First-principles data

Formula & Symmetry & Theory & Result \\
\hline
Cs2TiS3 & No. 63 & HSE06 & calculated energy gap 2.3 eV \\
B1 ScSe & - & r2SCAN & bulk modulus K 88 GPa \\
Cu2HgGeTe3Se & No. 8 & r2SCAN+rVV10 & formation energy -0.2 eV/atom \\
ScGaO3 & No. 161 & r2SCAN & volume 11 Å3/atom \\